An O atom (bonded to 2 Ga and 1 Zn; 2.78 Å from the defect) at an O vacancy holding one H (charge +1; as H on metal; the missing O was bonded to 1 Ga and 3 Zn; nearest metals Ga at 1.8 Å, Zn at 2.1 Å, Zn at 2.3 Å, Zn at 2.8 Å and Zn at 2.9 Å) in amorphous InGaZnO4 (cooled at 270 K/ps) was studied in DFT (r2SCAN) (remark: such values missed their lab check; a learned potential made the glass), where its oxygen-17 quadrupolar coupling C_Q equals 4.56 MHz and its quadrupole asymmetry parameter η equals 0.75.